We ran r2SCAN on substitutional Cl on Co sites at the CoSi(001)/TiN(111) interface (B20 CoSi, Ti-terminated TiN) (1.15 nm² of interface per solute atom, surface cell ratio 6:15, relative rotation 0°, residual TiN strain 1.5% / -2.4%) (remark: not checked against measurements; an idealized interface, with no sites tried inside the TiN; the host has moments that may be an artifact; the interface was relaxed in a higher electronic state; the conductor would break within itself first) and found that its E_seg^surf for solute left on TiN after separation (reference: substitutional site in bulk CoSi, negative if bound) is -9.50 eV.

We ran r2SCAN on S substituting for Co at the coincidence interface of B20 CoSi(001) with Ru(0001) (0.96 nm² of interface per solute atom, supercell with 5:15 surface cells, rotation angle 11.6°, in-plane strains in Ru of 2.5% and -1.4%) (remark: not checked against measurements; an idealized interface, with no sites tried inside the Ru; the host has moments that may be an artifact; the interface was relaxed in a higher electronic state; the conductor would break within itself first) and found that its substitutional-solute segregation energy to the CoSi fracture surface from bulk CoSi (negative for favorable segregation) is -5.51 eV.

When S substituting for Si at the coincidence interface of B20 CoSi(001) with Ta-terminated WC-type TaN(0001) (1.54 nm² of interface per solute atom, surface cell ratio 8:21, relative rotation 0°, residual TaN strain -0.5% / -1.5%) is calculated with r2SCAN (remark: not checked against measurements; an idealized interface, with no sites tried inside the TaN; the host has moments that may be an artifact; the interface was relaxed in a higher electronic state; the conductor would break within itself first), the substitutional-solute segregation energy to the CoSi fracture surface from bulk CoSi (negative for favorable segregation) is -2.52 eV.

We ran r2SCAN on Cl substituting for Si at the coincidence interface of B20 CoSi(001) with bcc Ta(110) (1.15 nm² of interface per solute atom, supercell with 6:15 surface cells, rotation angle 1°, in-plane strains in Ta of 2.7% and -3.2%) (remark: not checked against measurements; an idealized interface, with no sites tried inside the Ta; the host has moments that may be an artifact; the interface was relaxed in a higher electronic state; the conductor would break within itself first) and found that its free-surface segregation energy from a substitutional site in bulk CoSi (negative if bound) (solute on the Ta fracture surface) is -5.97 eV.

When Cl replacing Co at the commensurate interface of B20 CoSi(001) with O-terminated α-quartz SiO₂(0001) (1.54 nm² of interface per solute atom, surface cell ratio 8:7, relative rotation 0°, residual SiO₂ strain 2.9% / 1.8%) is calculated with r2SCAN (remark: not checked against measurements; an idealized interface, with no sites tried inside the SiO2; the partner has distorted; the host has moments that may be an artifact; the interface was relaxed in a higher electronic state; the fracture surfaces are metastable; the conductor would break within itself first; the bare oxygen-rich face may have a lower form), the substitutional-solute segregation energy to the CoSi fracture surface from bulk CoSi (negative for favorable segregation) is -8.45 eV.